At the r2SCAN+D3(BJ) level, C14H14N4O4 in P-1 (remark: doubtful) shows an electron band mass of 3.63 m₀.

At the GGA-PBEsol level, Na2VS2F in C2/m (+2.25% shear strain between [010] and [100]) (remark: doubtful: the result may have an error that comes from the set-up or the analysis) shows a maximum atom-resolved spin moment of 1.414 Bohr magnetons.

At the r²SCAN level, AlCuRu₂ in P4/mmm, tetragonal shows a volume per atom of 12.9 A^3/atom.

According to PET-OMat-S (machine-learned potential), IrNb₉ in C2/m, monoclinic has an E_f of -0.17 eV per atom.

According to r2SCAN+D3(BJ), C₂₆H₁₂Br₄GaS₁₄ in P2₁/m, monoclinic (+1.6% biaxial strain in the (001) plane) has a computed Eg of 0.00 eV.

According to HSE, AgAuO₂Sn in C2/c, monoclinic (on the lattice of AgAuPbO2) has a computed smallest valence-to-conduction band gap at the same k-point of 2.304 eV.

According to PET-MAD-S 1.6 (machine-learned potential), Sr2RuAuZn6 in C2/m (remark: doubtful) has an E_f of -0.25 eV per atom.

According to LDA (VWN), MgMnNb₆ in Pm3̄, cubic (-0.8% uniaxial strain along [111]) has a computed Eg of 0.00 eV.

At the OFR2 level, Sr2OTe in P4/nmm shows a volume per atom of 26.5 A^3/atom.

In experiments on Se2Si (phase not stated), the band gap is 2.4 eV. According to DSH, Se₂Si in Ibam, orthorhombic has a computed Eg of 3.60 eV.

At the r²SCAN level, α-AgS₂Sb in C2/c, monoclinic (-1.2% biaxial strain in the (100) plane) shows an E_strain of 0.867 meV per atom and an average of the two in-plane principal stresses (tension taken as positive) of -0.453 GPa.

At the r²SCAN level, BaRuN3 in Pmc21 shows a DOS near EF (about ±0.2 eV) of 0.220 states/eV per atom.